First-principles data

Q: What does r2SCAN+rVV10 give for TaBSe (P-3m1)?
A: The formation energy from the elements is -0.88 eV atom⁻¹.

Q: What does r2SCAN meta-GGA give for MAX-phase Zr2InN?
A: The formation energy from the elements is -1.23 eV atom⁻¹.

Q: What does r2SCAN+rVV10 give for Zn2GeSe4 (I-4)?
A: The formation energy from the elements is -0.60 eV atom⁻¹.

Q: What does r2SCANh give for NaCl-type SrO?
A: The formation energy from the elements is -2.97 eV atom⁻¹.
As measured, it has a formation enthalpy of -141.1 kcal/mol (NaCl type).

Task: estimate the HSE06+D3 result for ZnInSbTe (R3m).
Answer: formation energy from the elements -0.28 eV atom⁻¹

Task: estimate the r2SCAN meta-GGA result for Bi3AsS3 (R3m).
Answer: formation energy from the elements -0.28 eV atom⁻¹

Q: What does HSE06 hybrid DFT give for ScInS3 (Cmc21)?
A: The formation energy from the elements is -1.39 eV atom⁻¹.

Task: estimate the r2SCAN+rVV10 result for TiSe3 (P2_1/m).
Answer: formation energy from the elements -0.96 eV atom⁻¹

Task: estimate the r2SCAN0 result for hexagonal Y2O2S.
Answer: formation energy from the elements -3.59 eV atom⁻¹

Task: estimate the r2SCAN meta-GGA result for Y6RuO12 (R-3).
Answer: formation energy from the elements -3.28 eV atom⁻¹

Q: What does r2SCAN meta-GGA give for ZrPd2Cu (I4/mmm)?
A: The formation energy from the elements is -0.61 eV atom⁻¹.

Q: What does r2SCAN meta-GGA give for MgHfN2 (R-3m)?
A: The formation energy from the elements is -1.67 eV atom⁻¹.

Q: What does r2SCAN meta-GGA give for Hf3RhO (Cmcm)?
A: The formation energy from the elements is -1.51 eV atom⁻¹.

Task: estimate the r2SCAN meta-GGA result for Np2Ni3Si5 (Ibam).
Answer: formation energy from the elements -0.72 eV atom⁻¹

Q: What does r2SCAN meta-GGA give for SrMg2N2 (P-3m1)?
A: The formation energy from the elements is -0.87 eV atom⁻¹.

Task: estimate the r2SCAN meta-GGA result for skutterudite CoAs3.
Answer: formation energy from the elements -0.28 eV atom⁻¹

Q: What does r2SCAN+rVV10 give for NaSi2P3 (Cmc21)?
A: The formation energy from the elements is -0.28 eV atom⁻¹.

Q: What does HSE06+D3 give for NaLiS (P4/nmm)?
A: The formation energy from the elements is -1.46 eV atom⁻¹.

Task: estimate the DFT (PBEsol) result for La2Te (Pnma).
Answer: formation energy from the elements -1.01 eV atom⁻¹

Task: estimate the r2SCAN+rVV10 result for Ag2TeS (Cmc2_1).
Answer: formation energy from the elements -0.01 eV atom⁻¹

Task: estimate the r2SCAN meta-GGA result for Sc2PdGe (P2_1/m).
Answer: formation energy from the elements -0.92 eV atom⁻¹

Task: estimate the r2SCAN meta-GGA result for PaSc3Ru3 (R3m).
Answer: formation energy from the elements -0.61 eV atom⁻¹

Q: What does r2SCAN meta-GGA give for Y2O3 (R-3c)?
A: The formation energy from the elements is -3.82 eV atom⁻¹.
As measured, Y2O3 (C) has a formation enthalpy of -3.9494 eV/atom (298 K).

Q: What does r2SCAN meta-GGA give for La2NiOsO6 (R-3)?
A: The formation energy from the elements is -2.45 eV atom⁻¹.

Task: estimate the r2SCAN meta-GGA result for Li3ScMg4 (Im-3m).
Answer: formation energy from the elements 0.04 eV atom⁻¹

Q: What does r2SCAN+U give for triclinic NiV2O6?
A: The formation energy from the elements is -2.11 eV atom⁻¹.

Q: What does optB86b-vdW give for Ta2MoSeS5 (Cm)?
A: The formation energy from the elements is -1.01 eV atom⁻¹.

Task: estimate the r2SCAN meta-GGA result for Ni2Se (Cmcm).
Answer: formation energy from the elements -0.19 eV atom⁻¹

Q: What does r2SCAN meta-GGA give for Sc5Ge4 (Pnma)?
A: The formation energy from the elements is -0.93 eV atom⁻¹.

Q: What does r2SCAN meta-GGA give for BaPdBi (Pnma)?
A: The formation energy from the elements is -0.81 eV atom⁻¹.

Task: estimate the r2SCAN meta-GGA result for Cu2ZnSiSe3S (Cm).
Answer: formation energy from the elements -0.53 eV atom⁻¹

Q: What does HSE06 hybrid DFT give for Cs2I3O8(IO3) (P6_3)?
A: The formation energy from the elements is -0.56 eV atom⁻¹.